Calculated properties

With PET-OMat-S (machine-learned potential), we obtain for MgZn6S7 (R3m) a volume per atom of 21 Å³ per atom.
With DFT (PBEsol), we obtain for GeSiO4 (I41md) a volume per atom of 9 Å³ per atom.
With DFT (PBEsol), we obtain for In4B3P6Sb (R3m) a GH of 40.14 GPa, a Young's modulus (Voigt–Reuss–Hill average) of 103.3 GPa, a single-crystal elastic constant C11 of 122.8 GPa, a single-crystal elastic constant C12 of 51.95 GPa, a single-crystal elastic constant C13 of 47.44 GPa and a single-crystal elastic constant C33 of 203.3 GPa.
Calculations on PbCd3S4 (Pm) (+2.25% biaxial strain in the (001) plane) with LAK yield a calculated minimum vertical band gap of 2.143 eV.